DFT results

Compound & Space group & Case & Functional & Result & observed \\
\hline
Ti2Pd3 & Cmcm & - & DFT-r2SCAN & density ρ 8.94 g/cm^3; signed distance to the hull of all other phases (positive above) -1 meV atom⁻¹; atomization energy per atom 4.95 eV per atom; N(E_F) 0.67 per eV per atom & - \\
orthorhombic Tl₂Cu₂SnS₄ & Ibam, orthorhombic & - & r2SCAN+rVV10 & density ρ 6.46 g/cm^3; signed distance to the hull of all other phases (positive above) 31 meV atom⁻¹; atomization energy per atom 3.61 eV per atom & - \\
triclinic Cr₆O₁₁ & P1̄, triclinic & - & DFT-r2SCAN & density ρ 4.98 g/cm^3; signed distance to the hull of all other phases (positive above) 8 meV atom⁻¹; atomization energy per atom 5.32 eV per atom & - \\
monoclinic Pr₂Cu₇Al₃ & P2/m, monoclinic & - & DFT-r2SCAN & density ρ 6.91 g/cm^3; signed distance to the hull of all other phases (positive above) -1 meV atom⁻¹; N(E_F) 0.43 per eV per atom & - \\
CuMnVO4 & Cmcm & - & r2SCAN+U+rVV10 & density ρ 4.82 g/cm^3; signed distance to the hull of all other phases (positive above) -2 meV atom⁻¹ & - \\
triclinic bismuth triazide & P1̄, triclinic & - & r2SCAN+rVV10 & density ρ 4.14 g/cm^3; signed distance to the hull of all other phases (positive above) 567 meV atom⁻¹; atomization energy per atom 4.05 eV per atom & - \\
kyanite (Al₂SiO₅) & - & - & DFT-r2SCAN & density ρ 3.67 g/cm^3; signed distance to the hull of all other phases (positive above) -6 meV atom⁻¹; atomization energy per atom 6.46 eV per atom & density 3.68 g/cm³ (kyanite, single crystal) \\
tetragonal ScMn₂Pd₉ & P4/mmm, tetragonal & - & DFT-r2SCAN & density ρ 10.17 g/cm^3; signed distance to the hull of all other phases (positive above) 5 meV atom⁻¹; atomization energy per atom 4.48 eV per atom; N(E_F) 0.71 per eV per atom & - \\
tetragonal Hf₂TiO₆ & P4₂/mnm, tetragonal & - & DFT-r2SCAN & density ρ 7.82 g/cm^3; signed distance to the hull of all other phases (positive above) 50 meV atom⁻¹; atomization energy per atom 7.42 eV per atom & - \\
B1 yttrium arsenide & - & - & revTPSS & density ρ 5.59 g/cm^3; N(E_F) 0.11 per eV per atom & density 5.59 g/cm³ (cubic) \\
tetragonal La₄CoBi₂ & I4/mmm, tetragonal & - & r2SCAN+rVV10 & density ρ 7.73 g/cm^3; signed distance to the hull of all other phases (positive above) 17 meV atom⁻¹; atomization energy per atom 4.62 eV per atom; N(E_F) 0.74 per eV per atom & - \\
hexagonal CaCuP & P6₃/mmc, hexagonal & - & DFT-r2SCAN & density ρ 4.07 g/cm^3; signed distance to the hull of all other phases (positive above) -131 meV atom⁻¹; atomization energy per atom 4.12 eV per atom; N(E_F) 0.04 per eV per atom & - \\
A15-type V₃Ge & - & - & DFT-PBEsol & density ρ 7.19 g/cm^3; signed distance to the hull of all other phases (positive above) -66 meV atom⁻¹; N(E_F) 1.83 per eV per atom & - \\
rhombohedral Li₆WO₆ & R3̄, rhombohedral & NSP calculation & DFT-r2SCAN & density ρ 4.37 g/cm^3; atomization energy per atom 4.96 eV per atom & - \\
monoclinic trinickel tetraselenide & - & - & DFT-r2SCAN & density ρ 6.87 g/cm^3; signed distance to the hull of all other phases (positive above) 40 meV atom⁻¹; atomization energy per atom 3.77 eV per atom; N(E_F) 0.42 per eV per atom & density 6.96 g/cm³ (wilkmanite, X-ray density) \\
monoclinic strontium cyanate & Cc, monoclinic & - & DFT-r2SCAN & density ρ 3.33 g/cm^3; signed distance to the hull of all other phases (positive above) -5 meV atom⁻¹; atomization energy per atom 5.98 eV per atom & - \\
rhombohedral K₄CdAs₂ & R3̄m, rhombohedral & - & DFT-r2SCAN & density ρ 2.58 g/cm^3; signed distance to the hull of all other phases (positive above) -49 meV atom⁻¹; atomization energy per atom 2.01 eV per atom & - \\
tetragonal MgCdSn₂As₄ & I4̄, tetragonal & - & DFT-r2SCAN & density ρ 5.00 g/cm^3; signed distance to the hull of all other phases (positive above) 0 meV atom⁻¹; atomization energy per atom 2.91 eV per atom & - \\
tetragonal ordered Mg₀.₂Hg₀.₈Te & I4̄m2, tetragonal & - & DFT-r2SCAN & density ρ 6.92 g/cm^3; signed distance to the hull of all other phases (positive above) 6 meV atom⁻¹; atomization energy per atom 1.86 eV per atom & - \\
orthorhombic NiCu₃ & Cmmm, orthorhombic & - & DFT-r2SCAN & density ρ 9.24 g/cm^3; signed distance to the hull of all other phases (positive above) 61 meV atom⁻¹; atomization energy per atom 4.02 eV per atom; N(E_F) 0.45 per eV per atom & - \\
MnAsO4 & P21/c & - & r2SCAN+U & density ρ 4.46 g/cm^3; signed distance to the hull of all other phases (positive above) -3 meV atom⁻¹ & - \\
triclinic BiTiO₄ & P1̄, triclinic & - & DFT-r2SCAN & density ρ 7.28 g/cm^3; signed distance to the hull of all other phases (positive above) 46 meV atom⁻¹; atomization energy per atom 5.24 eV per atom & - \\
orthorhombic PdSn & - & - & DFT-r2SCAN & density ρ 9.60 g/cm^3; signed distance to the hull of all other phases (positive above) -45 meV atom⁻¹; atomization energy per atom 4.19 eV per atom; N(E_F) 0.25 per eV per atom & - \\
Ba2Tm2Zn8O13 & Cm & - & DFT-HSE06 & density ρ 6.32 g/cm^3; signed distance to the hull of all other phases (positive above) 48 meV atom⁻¹ & - \\